Q: What does r²SCAN give for CsRbAg6S4 (C2/m)?
A: The bulk modulus is 13 GPa.

Q: What does GGA-PBEsol give for Nb6Mo5Rh (Immm)?
A: The formation energy is -0.19 eV/atom.

Q: What does r²SCAN give for the (100) surface of SrIr2Si2 (P4/nmm) (6.2 Å film)?
A: The mean distance to the nearest neighbour is 2.537 Å, the distance between the film's outermost nuclei is 4.514 Å and the shortest distance between two atoms is 2.362 Å.

Task: estimate the rev-vdW-DF2 result for Sr2IrGa2 (C2/m).
Answer: density of states within about 0.4 eV of the Fermi level 0.673 states/eV per atom

Task: estimate the r²SCAN+D3(BJ) result for a sheet of Ga3SeS2 (Cm) (2 layers).
Answer: hole mass (harmonic mean over directions) 4.286 m_e

Q: What does r²SCAN+SOC give for the (001) surface of PdAu2Cu2Zn2 (C2/m) (12.5 Å film)?
A: The work function is 4.62 eV.

Q: What does HISS+SOC give for a (100) slab of PbClI (P4/nmm) (7.1 Å film)?
A: The calculated smallest direct gap is 2.714 eV.

Task: estimate the HSE06 result for Nb substituting for Fe in L12 Fe3Pt (Pm-3m) (1 in 24) (remark: doubtful: the cell isn't fully relaxed).
Answer: density of states within about 0.4 eV of the Fermi level 0.422 states/eV per atom, spin polarisation near the Fermi level -46.90 %, net spin moment of the cell 73.11 μB and largest spin moment on one atom 3.407 μB

Task: estimate the r²SCAN result for a neutral Ti vacancy in TiNbWN3 (P-6) (36-atom cell).
Answer: mean outward shift of the defect site's first shell of neighbours 0.099 Å and largest shift of a host atom 0.170 Å

Q: What does r²SCAN give for Ba6IrPt2 (R-3)?
A: The lattice constant a is 7.861 Å and the lattice constant c is 22.42 Å.

Q: What does r²SCAN+D3(BJ)-ATM give for La5Ir2Zn5 (C2/m)?
A: The volume is 24.5 Å³/atom.

Task: estimate the HSE06 result for a (100) slab of FePdP (P4/nmm) (5.4 Å film).
Answer: magnetic moment 0.87 μB/atom

Q: What does HSE06 give for GaAl3P2As2 (Cmm2)?
A: The calculated widest gap near the Fermi level is 1.948 eV and the calculated gap between filled and empty levels is 1.948 eV.

Q: What does HSE06 give for a (010) slab of triclinic RhBi2 (12.8 Å film) (remark: doubtful: it includes the strain energy of another functional's geometry)?
A: The surface energy is 0.76 J/m2.

Q: What does r²SCAN+rVV10 give for a (10-10) slab of Sc3RhNi2Sn3 (P-62m) (12.6 Å film)?
A: The density of states within about 0.2 eV of the Fermi level is 0.563 states/eV per atom.

Q: What does GGA-PBEsol give for Al5PAs4 (Imm2)?
A: The calculated band gap is 1.29 eV.